First-principles data

Compound & Space group & System & Method & Remark & Result \\
\hline
WCr5 & C2/m & - & PET-OMat-S (machine-learned potential) & without LO-TO splitting & highest Γ-point phonon frequency 342 1/cm \\
ordered Mg$_{0.2}$Cd$_{0.2}$Zn$_{0.6}$Te & - & (010) film, with a thickness of about 9 Å, orientation given in the ordered crystal's own axes & HISS & - & EA 3.02 eV \\
Ti$_{2}$TaRu$_{6}$Al$_{3}$ & P$\bar{3}$m1, #164 & - & PET-OMat-S (machine-learned potential) & without LO-TO splitting & highest Γ-point phonon frequency 311 1/cm \\
AuCu$_{2}$Sn & Amm2, #38 & - & GGA-PBEsol & - & density of electronic states g(E) within roughly 0.4 eV on either side of the Fermi level 0.277 states/eV per atom \\
HgZn$_{5}$S$_{6}$ & P3m1, #156 & Cl substituting for S (site 5 of 6), on 1 of 24 sublattice sites & HSE & doubtful & total magnetic moment per cell 0.000 μB; highest spin moment of any atom 0.000 μB \\
La$_{2}$RhPtP$_{2}$ & P$\bar{6}$m2, #187 & - & SevenNet-l3i5 (machine-learned potential) & - & formation energy -1.33 eV per atom \\
BaRhPd2Ga4 & R-3m & - & GGA-PBEsol & - & density of electronic states g(E) within roughly 0.2 eV on either side of the Fermi level 0.482 states/eV per atom; polycrystalline shear modulus in the Voigt-Reuss-Hill approximation 34.13 GPa; Young's modulus E in the Hill approximation 90.18 GPa; elastic stiffness coefficient c$_{11}$ 165.3 GPa; elastic stiffness coefficient c$_{12}$ 77.67 GPa; elastic stiffness coefficient c$_{13}$ 48.21 GPa \\
TiCoAl$_{4}$ & Amm2, #38 & neutral vacant Al site (site 2 of 4), periodic cell with 36 atoms & GGA-PBEsol & - & density of electronic states g(E) within roughly 0.4 eV on either side of the Fermi level 0.592 states/eV per atom \\
Sn$_{3}$CuAg$_{2}$ & R$\bar{3}$c, #167 & - & r2SCAN+SOC & - & calculated bandgap 0.00 eV \\
1T-VSe2 & P-3m1 & Al substituting for V, 1 in 9 & SevenNet-0 (machine-learned potential) & doubtful: it includes the strain energy of another functional's geometry & substitution energy -0.07 eV \\
Ti$_{4}$Co$_{7}$Ge$_{6}$ & Im$\bar{3}$m, #229 & - & r2SCAN+SOC & - & density of electronic states g(E) within roughly 0.4 eV on either side of the Fermi level 0.740 states/eV per atom \\
In2AlAs3 & Pm & Fe substituting for Al (site 1 of 2), 1 in 4 & PET-OMat-S (machine-learned potential) & - & substitution energy 2.05 eV \\
BaLaNO & R3m & (11-20) surface, 7.5 Å film & MACE-MPA-0 (machine-learned potential) & - & surface energy σ 0.65 J/m2 \\
Na$_{2}$TlAs(010) slab & P2$_{1}$/m, #11 & slab thickness = 4.5 Å & PET-OMat-S (machine-learned potential) & - & surface energy σ 0.28 J/m2 \\
MgGeP2 & I-42d & Te substituting for P, 1 in 16 & GGA-PBEsol & - & substitution energy 0.91 eV \\
Rb2LiCrI6 & - & (10-10) film, about 14 Å thick (on the ordered crystal's own axes), with Br for the outermost I & HSE & - & E$_{vac}$ − E$_{VBM}$ 5.78 eV \\